r2SCAN gives NdNiRu (space group Imma) (remark: 4f moments left out; the magnetic order is undecided) a largest local moment of 0.17 μ_B, a μ_0M_s of 0.04 T, a magnitude of the spin polarisation P at the Fermi energy of 11 % and an E(lowest non-FM order) − E(FM) of 2 meV per magnetic atom.

r2SCAN predicts that Ti2VPt5 (space group Ibam) has a largest local moment of 1.49 μ_B, a μ_0M_s of 0.00 T, a magnitude of the spin polarisation P at the Fermi energy of 0.00 % and an E(lowest non-FM order) − E(FM) of -22 meV per magnetic atom.

r2SCAN+U gives Cu2Mg(PO4)2 (space group P1) a largest local moment of 0.76 μ_B, a μ_0M_s of 0.00 T and an E(lowest non-FM order) − E(FM) of -4 meV per magnetic atom.

r2SCAN gives CeN (space group Fm-3m) (remark: the magnetic order is undecided) a largest local moment of 0.60 μ_B, a μ_0M_s of 0.25 T, a magnitude of the spin polarisation P at the Fermi energy of 66 % and an E(lowest non-FM order) − E(FM) of 3 meV per magnetic atom.

r2SCAN+U gives MnSe2O5 (space group C2/c) a largest local moment of 4.26 μ_B, a μ_0M_s of 0.00 T and an E(lowest non-FM order) − E(FM) of -3 meV per magnetic atom.

r2SCAN predicts that Sc4Co4Ge7 (space group I4/mmm) has a largest local moment of 0.77 μ_B, a μ_0M_s of 0.00 T, a magnitude of the spin polarisation P at the Fermi energy of 0.00 % and an E(lowest non-FM order) − E(FM) of -10 meV per magnetic atom.

r2SCAN+U predicts that K2NiO2 (space group I4/mmm) has a largest local moment of 1.36 μ_B, a μ_0M_s of 0.00 T and an E(lowest non-FM order) − E(FM) of -6 meV per magnetic atom.

r2SCAN+U predicts that Ti2V2O7 (space group P-1) has a largest local moment of 1.46 μ_B, a μ_0M_s of 0.00 T and an E(lowest non-FM order) − E(FM) of -34 meV per magnetic atom.

r2SCAN+U gives Mg4Mo2O9 (space group C2/c) a largest local moment of 0.49 μ_B, a μ_0M_s of 0.15 T and an E(lowest non-FM order) − E(FM) of 1 meV per magnetic atom.

r2SCAN predicts that Gd2ZrO5 (space group Cmcm) has a largest local moment of 6.83 μ_B, a μ_0M_s of 0.00 T and an E(lowest non-FM order) − E(FM) of -4 meV per magnetic atom.

r2SCAN predicts that Ti3Zn2O (space group P4132) (remark: the magnetic order is undecided) has a largest local moment of 0.32 μ_B, a μ_0M_s of 0.23 T, a magnitude of the spin polarisation P at the Fermi energy of 35 % and an E(lowest non-FM order) − E(FM) of 1 meV per magnetic atom.

r2SCAN+U gives zircon-type PrCrO4 (remark: 4f moments left out) a largest local moment of 0.75 μ_B, a μ_0M_s of 0.00 T and an E(lowest non-FM order) − E(FM) of -10 meV per magnetic atom.